tetragonal (P42/nmc) Hf0.5Zr0.5O2 co-doped with 9.38 at.% Ga and 9.38 at.% P (cation basis), zero pressure, one Hf13Zr13Ga3P3O64 SQS | DFT (PBEsol) (remark: not checked against measurements; the tetragonal cell is distorted, and is tetragonal only on average) | min(a_pc, b_pc, c_pc) 5.041 Å | intermediate-length cell edge in the pseudocubic setting 5.047 Å | longest edge of the pseudocubic cell 5.171 Å
hafnon (hafnium(IV) silicate), point defect Pt_{Si} | DD-RSH-CAM | nearest-neighbour distance d_NN of Pt (neighbour: O), charge +2 1.80 Å | Pt dopant offset from the lattice site at q = +2 0.43 Å | nearest-neighbour distance d_NN of Pt (neighbour: O), charge +1 1.82 Å | Pt dopant offset from the lattice site at q = +1 0.02 Å | nearest-neighbour distance d_NN of Pt (neighbour: O), charge 0 1.84 Å | Pt dopant offset from the lattice site at q = 0 0.06 Å
HI* on CH2CHCH2-precovered Rh(111), 3.0 CH2CHCH2 nm⁻², slab area 1.01 × 10⁻¹⁴ cm² per cell | r²SCAN+rVV10//rev-vdW-DF2 (remark: the same calculation in rev-vdW-DF2 missed its lab check on clean surfaces; an adsorbed state may be short-lived; the slab's lower magnetic state isn't used) | adsorption energy (negative values indicate binding) -0.77 eV | weakening of adsorption relative to the clean surface (positive if weaker) 0.12 eV
indium zinc oxide (amorphous, 1 In per 2 Zn), O atom (bonded to 1 In and 3 Zn; 3.23 Å from the defect) at an O vacancy (charge 0; the missing O was bonded to 3 In and 2 Zn; nearest metals Zn at 1.6 Å, In at 1.9 Å, In at 2.4 Å, Zn at 2.4 Å and In at 2.7 Å) | LAK on r²SCAN geometries (remark: such values missed their lab check; a learned potential made the glass; includes a lasting rearrangement of the glass) | ¹⁷O quadrupole coupling C_Q (eQV_zz/h) 1.88 MHz
indium gallium oxide (amorphous, 1 In per 2 Ga), In atom (bonded to 5 O; 3.76 Å from the defect) at an O vacancy (charge +2; the missing O was bonded to 2 In and 1 Ga; nearest metals In at 2.2 Å, In at 2.3 Å, Ga at 2.8 Å, Ga at 3.3 Å and Ga at 3.5 Å) | DFT (r2SCAN) (remark: such values missed their lab check, which had only other elements; a learned potential made the glass; includes a lasting rearrangement of the glass) | C_Q(¹¹⁵In) 205 MHz | quadrupolar asymmetry 0.68
reaction Ni(cyclo[C(CHCH3)CHCHCHCH])(EtCp)* → Ni(EtCp)* + cyclo[C(CHCH3)CHCHCHCH]* on Ni/Si-terminated NiSi(010) (axes b < a < c) | harmonic transition-state theory on r²SCAN+rVV10//rev-vdW-DF2 (remark: the same calculation in rev-vdW-DF2 missed its lab check on barriers; the surface itself rearranges) | log10 of the reverse reaction rate per site in s⁻¹ at unit coverages and 300 °C -6.1
chlorine-terminated m-HfO2(-111) with a Cl surface density of 9.2 nm⁻², reaction Hf(CNCH3)* + 4 Cl* → Hf vacancy + HfCl4(CNCH3)(g) at a top Hf atom (originally bonded to 4 O and 3 Cl), periodic surface cell, 1.31 nm² in area | RPBE//r²SCAN+rVV10 (remark: not checked against measurements; includes the strain of a crowded layer; may include a rearrangement of the surface) | desorption energy (E_des) of the etch product -0.34 eV
rutile TiO2 (P42/mnm), Pd on Ti's site, charge -2, spin 1, about D2h symmetry, nucleus: Ti with 6 O at 1.86 to 2.00 Å, 3.57 Å from the atom with the most spin, mean of 4 alike | PBEsol on HSE06 geometries (remark: hardly checked against measurements for such a metal; the orbital term is left out, and may be large) | ⁴⁷Ti anisotropic hyperfine coupling b (A∥ = a + 2b) 0.47 MHz
SnS-type PbGeSSe monolayer with an upper Ge–Se sublayer and a lower Pb–S sublayer, polar distortion along zigzag, clamped to the polar-phase lattice constants | DFT (r2SCAN) (remark: not checked against measurements) | ΔE vs. the polar structure 122.06 meV per 4-atom cell
adsorbate-free Mo(110), band of the rock of CH2 bonded to C and Ru (mixed with the rock of CH3 bonded to C; the lower in wavenumber of 2 such; one mode per cell) at the reacting site after the step Ru(dmbd)(CO)3 → Ru(dmbd)(CO)2* + CO* (dmbd = 2,3-dimethylbutadiene), computational cell 1.1 nm² in area | DFT (PBEsol) (remark: such values missed their lab check in r2SCAN+rVV10; the product may have lower forms) | harm. freq. 951 cm⁻¹
fluorinated bixbyite In2O3(111) with 3.4 F/nm², reaction In(NMe3)* + 3 F* → In vacancy + InF3(NMe3)(g) at a top In atom (originally bonded to 3 O and 3 F), periodic surface cell, 1.78 nm² in area | RPBE//r²SCAN+rVV10 (remark: not checked against measurements; a state may be metastable) | desorption energy (E_des) of the etch product 2.24 eV
extra iridium atom in a low-density model of amorphous SiO2, +1 charge state, Fermi level at the middle of the gap, averaged over supercells using the most stable site in each | DFT (r2SCAN) (remark: not checked against measurements; the glass is a bond-switching model) | formation energy in the Ir-rich limit (bulk Ir reference) 5.83 eV | E_sol vs. isolated Ir atom -1.27 eV